With r2SCAN+rVV10, we obtain for monoclinic (P21/c) ZrO2 with Bi on 18.8% of the cation sites and compensating vacancies on 4.69% of the O sites (stress-free, one quasi-random Zr26Bi6O61 cell) a mean static permittivity (at fixed strain) of 22.1, a lowest principal static permittivity (at fixed strain) of 18.9, a middle principal static permittivity (at fixed strain) of 23.5 and a highest principal static permittivity (at fixed strain) of 24.0.
Calculations on a surface Al atom (bonded to 6 Ni and 4 Al, and to W of the adsorbate; 0.1 Å above the adsorbate-free surface's top heavy atom) beside reacted W(CO)6 (split into C5O5W (on Al and Ni) and CO (on Ni)) on bare NiAl (110) substrate (coverage = 1.08/nm2) with RPBE ΔSCF on r2SCAN+rVV10 geometries (remark: its lab check passed, but had no case like this; its calibration, in a metal, may not carry over; other products may be lower) yield a core-level Al 2p3/2 binding energy (from the Fermi level, calibrated to one measured line) of 72.45 eV.
Calculations on Sn impurity at the hcp Ru (101̄1)[12̄10] symmetric tilt GB (substitutional at Ru site, 7.6 solute atoms/nm²) with PBEsol + Landauer transport (remark: the same calculation in r2SCAN missed its lab check on pure metals' clean boundaries; may not be converged) yield a specific resistance added to the clean boundary's of 0.975 fΩ m², a specific resistance of 1.26 fΩ m², a mean electron reflection probability of 67.1 % and a Landauer conductance per area of 0.5328 ×10¹⁵ S/m².
With RPBE//rev-vdW-DF2, we obtain for the reaction Ir(Me-amd)(CO)2(g) + 1/2 O3(g) → Ir(s) + CH3NC(CH3)NCH2(g) + 2 CO(g) + 1/2 O2(g) + 1/2 H2O(g) (Me-amd: N,N'-dimethylacetamidinate) (remark: this method missed its lab check, putting depositions too far uphill) an electronic reaction energy of 0.61 eV, a reaction free energy with each gas at 1 bar (200 °C) of -1.27 eV, a reaction free energy with each gas at 1 bar (300 °C) of -1.62 eV and a reaction free energy with each gas at 1 bar (400 °C) of -1.97 eV.
With r2SCAN ΔSCF, we obtain for an O atom (neighbours Ga at 1.85 Å (which has 4 O), Zn at 2.03 Å (3 O), In at 2.07 Å (5 O); 3.57 Å from the defect) at an O vacancy holding one H (charge +1; as H on metal; the missing O was bonded to 3 In and 1 Zn; nearest metals In at 1.8 Å, In at 2.5 Å, In at 2.8 Å, In at 2.9 Å and Zn at 3.0 Å) in amorphous InGaZnO4 of low density (5.53 g/cm³) (remark: not checked against measurements; a learned potential made the glass; without the cell's charged background, about 0.2 eV higher per unit of positive charge) a core-level O 1s binding-energy shift (relative to its element's mean in the defect-free film) of -0.21 eV.
With LC-ωPBE-D3(BJ)/SMD//B3LYP-D4, we obtain for the aqueous-phase hydrolysis of the Ga-As linkage by water in the Ga(OH)₂(H₂O)-AsH₂ cluster representing GaAs (1 further explicit water, in pure water, hydrolysis) (remark: this method missed its lab check; the metal has fewer neighbors than in many solids, so may react far more easily than its film; the metal may hold too few waters; ωB97M-V's barriers on metals are below measured ones) a Gibbs energy barrier at 25 °C (largest rise from the reactants or any minimum reached first) of 68.0 kJ/mol and a log10 of the Eyring rate per bond in s⁻¹ (25 °C, in pure water) of 0.9.
Calculations on a Ga-site vacancy in zinc-blende gallium arsenide (charge -2, spin 1/2, about C3v symmetry, nucleus: Ga with 4 As at 2.45 to 2.46 Å, 6.21 Å from the atom with the most spin, mean of 3 alike) with HSE06 (remark: sensitive to the k-mesh; the isotropic part lacks core polarization) yield a principal ⁶⁹Ga hyperfine value (smallest in size) of 1.22 MHz, a principal ⁶⁹Ga hyperfine value (middle in size) of 1.75 MHz and a principal ⁶⁹Ga hyperfine value (largest in size) of 9.88 MHz.
Calculations on a free-standing (100) film of 6 cation layers cut from polar orthorhombic (Pca21) Hf0.5Zr0.5O2 (polar axis c, Hf and Zr in alternate planes, 1×2 cell, bare, doped with 1 Ti for Hf per 51 Å² cell, dopants in the second cation layer at the face with the lower vacuum level before doping) with LDA on r2SCAN+rVV10 geometries (remark: the same calculation in r2SCAN+rVV10 missed its lab check; the doped film is only metastable with the dopants in the middle) yield a segregation energy from the film's middle (negative if favorable) of 0.036 eV per Ti.
Calculations on substitutional C on the Al site next to the O self-interstitial in α-alumina (charge +2, spin 1/2, about C1 symmetry, nucleus: O with 4 Al at 1.84 to 2.10 Å, 2.27 Å from the atom with the most spin) with DD-PBE0 on HSE06 geometries yield an isotropic ¹⁷O hyperfine coupling a of -27.7 MHz, an axial ¹⁷O hyperfine coupling b (A∥ = a + 2b) of -14.4 MHz, a quadrupole coupling eQVzz/h of ¹⁷O of 2.57 MHz and a net spin on the atom (in its Voronoi cell) of 0.079 electrons.
With RPBE//rev-vdW-DF2, we obtain for Ru(acac)3 adsorbed on Ru/Si-terminated CsCl-type RuSi(110) (acac: acetylacetonate) (remark: the same calculation in rev-vdW-DF2 missed its lab check) an adsorption energy (negative if bound) of 2.08 eV and a formation energy (against Ru(s), CH4(g), H2O(g) and H2(g)) of 22.05 eV.
Calculations on the polar Pca2₁ phase of HfO₂ with 6.25 cat.% C (mechanically free, single Hf₃₀C₂O₆₄ SQS, monodomain, long axis as 1, polarization as 3, sign of P taken from the fluorite reference) with PBEsol (remark: not checked against measurements) yield a piezoelectric constant e33 of -0.69 C/m², a piezoelectric constant e31 of -1.28 C/m², a piezoelectric constant e32 of -1.08 C/m², a piezoelectric constant e15 of -0.21 C/m² and a piezoelectric constant e24 of 0.52 C/m².
Calculations on the aqueous cleavage of the Ge-Cl bond of Ge(OH)3-Cl by HF (3 further explicit waters, etchant at 1 mol/L, associative path) with ωB97M-V/SMD//B3LYP-D4 (remark: this method missed its lab check) yield an electronic energy of the reactant complex relative to the separated reactants of -35.3 kJ/mol, an electronic energy of the first transition state relative to the separated reactants (Ge-F forms and H transfer) of -27.6 kJ/mol, an electronic energy of the first intermediate relative to the separated reactants (adduct) of -62.1 kJ/mol, an electronic energy of the second transition state relative to the separated reactants (H transfer) of -48.3 kJ/mol, an electronic energy of the second intermediate relative to the separated reactants (adduct) of -55.8 kJ/mol and an electronic energy of the third transition state relative to the separated reactants (Ge-Cl breaks and H transfer) of -32.8 kJ/mol.
With PBEsol, we obtain for diffusion of the Si self-interstitial along the (114)[1-10] symmetric tilt grain boundary in C11b WSi2 (remark: not checked against measurements; may depend on the cell's width) a migration barrier (along [22-1]) of 1.33 eV, a migration barrier in the easiest direction minus the bulk's of -0.19 eV and a migration barrier in the easiest direction minus the bulk's, plus the segregation energy of -4.32 eV.
With r²SCAN, we obtain for Ti on Al's site in CuAl (C2/m) (the 4i Al site whose nearest neighbor is Cu at 2.50 Å, cell with β = 125°) a relaxation volume (240-site supercell) of 3.1 Å³, a distance from the defect atom to the nearest Cu atom of 2.53 Å, a displacement of the Ti defect atom from the center of its site of 0.10 Å and a Bader charge of the Ti defect atom of 1.34 e.
With r²SCAN, we obtain for an O atom (neighbours Zn at 2.04 Å (which has 3 O), Zn at 2.08 Å (4 O), In at 2.19 Å (6 O), In at 2.22 Å (6 O); 2.57 Å from the defect) at an O vacancy holding one H (charge -1; as H on metal; the missing O was bonded to 2 In and 2 Zn; nearest metals Zn at 1.8 Å, Zn at 1.9 Å, In at 2.1 Å, In at 2.5 Å and Zn at 3.6 Å) in amorphous InGaZnO_x (In/Ga/Zn molar ratio 4/2/3) (remark: such values missed their lab check; a learned potential made the glass; it may ionize in a larger cell; metals trap two of the electrons, and in HSE06 such forms are almost never as stable as charge +1; the sign means little, as η is near 1) a quadrupole coupling C_Q of ¹⁷O of 1.89 MHz and a field-gradient asymmetry η of 0.96.
With optB88-vdW on rev-vdW-DF2 geometries, we obtain for an ordered monolayer of the thiol C4H10S (R-SH → RS* + H*, R = butyl, H* on a surface anion) on clean monoclinic HfO₂(1̄11) (Γ = 4.58 molecules nm⁻², 2/cell) (remark: this kind of calculation missed its lab check; such changes were mostly too negative; protons moved, so the layer isn't quite the equation's product) a change in work function on coating (the step in the vacuum level, with no band bending) of -0.74 eV.
With r2SCAN ΔSCF on r2SCAN+rVV10 geometries, we obtain for a Cl atom (bonded to Si and Co of the surface) of reacted TaCl5 (split into Cl3Ta (on Co and Si), Cl (on Si) and Cl (on Co and Si)) on bare CoSi2(111), ending in a Si-Co-Si trilayer (coverage 0.91 per nm²) (remark: not checked against measurements; other products may be lower) a core-level Cl 2p3/2 binding-energy shift (relative to Cl bonded to Ta in gaseous TaCl5, the mean over its unlike such atoms, after adding the adsorbate-free surface's work function) of -1.97 eV, an initial-state part of the Cl 2p3/2 shift (relative to Cl bonded to Ta in gaseous TaCl5, the mean over its unlike such atoms, after adding the adsorbate-free surface's work function) of 0.54 eV and a final-state (screening) part of the Cl 2p3/2 shift (relative to Cl bonded to Ta in gaseous TaCl5, the mean over its unlike such atoms, after adding the adsorbate-free surface's work function) of -2.51 eV.
With DD-r2SCAN, we obtain for substitutional La on the Hf site in hafnium silicate (I4₁/amd, no. 141) (minimum-energy configuration at every charge state) (remark: the supercell may bias an open shell's anisotropy; not checked against measurements) a lowest principal value of the elastic dipole (positive if it expands the crystal) (charge 0) of 26.2 eV, a middle principal value of the elastic dipole (positive if it expands the crystal) (charge 0) of 28.6 eV and a highest principal value of the elastic dipole (positive if it expands the crystal) (charge 0) of 33.5 eV.
With r²SCAN, we obtain for an O atom (bonded to 3 Ga; 3.64 Å from the defect) at interstitial H (charge -1; as a hydroxyl; nearest metals Ga at 2.4 Å, Ga at 2.4 Å, Ga at 2.6 Å, In at 2.9 Å and In at 3.1 Å) in non-crystalline In-Ga oxide of metal composition In:Ga = 1:1 (remark: such values missed their lab check; a learned potential made the glass; it may ionize in a larger cell; metals trap two of the electrons, and in HSE06 such forms are almost never as stable as charge +1; includes a lasting rearrangement of the glass) a quadrupole coupling C_Q of ¹⁷O of 6.03 MHz and a field-gradient asymmetry η of 0.33.
With RPBE//rev-vdW-DF2, we obtain for the reaction Ni(CO)* → Ni* + CO* on Ni(111) (remark: the saddle has no imaginary mode on a rigid slab) an activation barrier from the adsorbed reactant of 0.01 eV.
With ωB97X-D3(BJ), we obtain for gaseous Co(CO)2(NO)(PH3) (name: dicarbonyl(nitrosyl)(phosphine)cobalt) a Co-C distance (center to ligand) of 1.827 Å, a Co-N distance of 1.684 Å, a Co-P distance of 2.223 Å, a C-Co-C angle of 102 degrees, a C-Co-N angle of 119 degrees and a C-Co-P angle of 101 degrees.
With LAK on r2SCAN geometries, we obtain for an In atom (bonded to 5 O; 3.32 Å from the defect) at an O vacancy (charge +2; the missing O was bonded to 1 In and 2 Ga; nearest metals In at 2.1 Å, Ga at 2.6 Å, Ga at 2.7 Å, Zn at 3.2 Å and In at 3.3 Å) in amorphous InGaZnO_x (In/Ga/Zn molar ratio 2/1/1) (remark: such values missed their lab check, which had only other elements; a learned potential made the glass) a quadrupole coupling C_Q of ¹¹⁵In of 206 MHz.
Calculations on substitutional Ni on the Zr site in monoclinic zirconia (P2₁/c, no. 14) (minimum-energy configuration at every charge state) with DD-r2SCAN (remark: the supercell may bias an open shell's anisotropy; not checked against measurements) yield a lowest principal value of the elastic dipole (positive if it expands the crystal) (charge -1, Fermi level at the valence band top) of -10.2 eV, a middle principal value of the elastic dipole (positive if it expands the crystal) (charge -1, Fermi level at the valence band top) of -1.4 eV and a highest principal value of the elastic dipole (positive if it expands the crystal) (charge -1, Fermi level at the valence band top) of 0.3 eV.
With RPBE on rescaled rev-vdW-DF2 geometries, we obtain for substitutional W on one Si site 4.5 Å below the Si-terminated IrSi(011) surface (axes chosen so that b < a < c) (remark: the same calculation in rev-vdW-DF2 missed its lab check on pure metals; a whole plane shifted sideways, so it may depend on the slab's size) a substitution energy (W taken from solid W, Si returned to solid Si) of 2.06 eV.